Simulation summary

Q: What does DFT (PBEsol) give for monoclinic Zn3PdAg (C2/c, no. 15) (at a pressure of 7.5 GPa)?
A: The minimum optical phonon frequency ω_min at the Γ point (imaginary modes negative) is 53.60 cm⁻¹.

Q: What does MACE-MPA-0 (machine-learned potential) give for tetragonal HfTiMnPd (P4mm, no. 99)?
A: The minimum optical phonon frequency ω_min at the Γ point (imaginary modes negative) is 79.45 cm⁻¹.